Simulation summary

Task: estimate the HSE06 result for a (112̄0)-oriented surface of In₂Ga₂N₃As [P3m1, trigonal] (film thickness 7.1 Å) (remark: doubtful: it includes the strain energy of another functional's geometry).
Answer: surface energy 0.7 J m-2

Q: What does WC give for the (10-10) surface of Zr2V3Pt [P63/mmc] (13.2 Å film) (remark: doubtful: it includes the strain energy of another functional's geometry)?
A: The surface energy is 2.7 J m-2.

Q: What does PET-OMat-S (machine-learned potential) give for the (100) surface of Hf3CoGe2 [Pnma] (10.5 Å film)?
A: The surface energy is 1.6 J m-2.

Q: What does GGA-PBEsol give for a (100)-oriented surface of Nb₂CN [Imm2, orthorhombic] (film thickness 4.5 Å)?
A: The surface energy is 3.1 J m-2.

Q: What does HSE06 give for a (010)-oriented surface of Sn₅Se₄ [P2₁/c, monoclinic] (film thickness 8.5 Å) (remark: doubtful: it includes the strain energy of another functional's geometry)?
A: The surface energy is 0.3 J m-2.

Q: What does EAM (force field) give for the (11-20) surface of CoPdNi2 [R3m] (6.4 Å film)?
A: The surface energy is 1.9 J m-2.

Task: estimate the r²SCAN result for a (110)-oriented surface of Ag₂In₃Bi [Fmm2, orthorhombic] (film thickness 7.4 Å).
Answer: surface energy 0.4 J m-2

Q: What does GGA-PBEsol give for a (100)-oriented surface of Fe₄Pd₅ [I4/mmm, tetragonal] (film thickness 8.0 Å)?
A: The surface energy is 2.1 J m-2.

Task: estimate the LDA result for a (010)-oriented surface of Sn₂Si₃C₄Ge [Imm2, orthorhombic] (film thickness 6.9 Å) (remark: doubtful: it includes the strain energy of another functional's geometry).
Answer: surface energy 1.4 J m-2

Q: What does PET-OMAD-S (machine-learned potential) give for a (001)-oriented surface of Pb₂CdS₃ [Cmcm, orthorhombic] (film thickness 8.7 Å)?
A: The surface energy is 0.3 J m-2.

Q: What does HSE12 give for a (110)-oriented surface of Ni₃Ga₂Al [P4/mmm, tetragonal] (film thickness 6.1 Å) (remark: doubtful: it includes the strain energy of another functional's geometry)?
A: The surface energy is 1.5 J m-2.

Q: What does GGA-PBEsol give for a (100)-oriented surface of Pt₂AuGa₂ [P4/mbm, tetragonal] (film thickness 7.4 Å)?
A: The surface energy is 1.4 J m-2.

Task: estimate the GGA-PBEsol result for a (100)-oriented surface of Y₃Sc₂InN₆ [C2/m, monoclinic] (film thickness 15.0 Å).
Answer: surface energy 2.5 J m-2

Q: What does BLYP give for the (010) surface of Cs2Cd2SPo2 [C2/m] (9.4 Å film) (remark: doubtful: it includes the strain energy of another functional's geometry)?
A: The surface energy is 0.2 J m-2.

Task: estimate the SOGGA result for a (100)-oriented surface of In₄SbTe₃ [I4/mmm, tetragonal] (film thickness 6.1 Å) (remark: doubtful: it includes the strain energy of another functional's geometry).
Answer: surface energy 0.2 J m-2

Q: What does LDA give for a (112̄0)-oriented surface of InSiO₃ [P3̄1m, trigonal] (film thickness 4.8 Å) (remark: doubtful: it includes the strain energy of another functional's geometry)?
A: The surface energy is 1.2 J m-2.